theta-alumina (C2/m, No. 12), O vacancy (V_O), charge -1, spin 1/2, on the O site with 3 Al at a mean 1.79 Å, about Cs symmetry, nucleus: O with 4 Al at 1.88 to 1.98 Å, 4.4 Å from the atom with the most spin, mean of 2 alike by PBEsol on HSE06 geometries -> isotropic ¹⁷O hyperfine coupling a -18.8 MHz, axial ¹⁷O hyperfine coupling b (A∥ = a + 2b) -3.22 MHz, quadrupole coupling eQVzz/h of ¹⁷O -0.53 MHz, net spin on the atom (in its Voronoi cell) 0.026 electrons